DFT results

Task: estimate the HSE result for Co6Al5CdSi3 (P31m) (middle pair).
Answer: DOS within ~0.4 eV of E_F 0.462 states/eV per atom

Q: What does TM give for a SrNa₂O₂(112̄0) slab (P3̄m1, trigonal) (7.5 Å thick)?
A: The calculated band gap E_g is 1.75 eV.